Computed values

ReSrO3 (space group No. 12), (110) surface, 15.6 Å slab / HSEsol+SOC / calculated bandgap energy: 1.67 eV
SC16 gallium arsenide / PBEsol / calculated bandgap energy: 0.00 eV [measured: GaAs (cubic, F-43m): band gap 1.42 eV (direct)]
ordered Mg0.2Zn0.8Se0.8Te0.2 (space group No. 44), (010) surface, 6.1 Å slab / HSE12 / calculated bandgap energy: 2.74 eV
Ca2PdCuAl4 (space group Amm2), (010) surface, 8.3 Å film / HSE06 / calculated bandgap energy: 0.00 eV
AlB2N2P (space group No. 119), (100) surface, 4.5 Å slab / HSE06 / calculated bandgap energy: 0.00 eV
CdK2Cl4 (space group No. 12), (100) surface, 5.7 Å slab / r2SCAN / calculated bandgap energy: 4.51 eV
ordered Sc0.375Ga0.625N (space group No. 119) / DD-RSH-CAM / calculated bandgap energy: 3.61 eV
SrBaGe3 (space group No. 63), (001) surface, 8.4 Å slab / HSE06 / calculated bandgap energy: 0.00 eV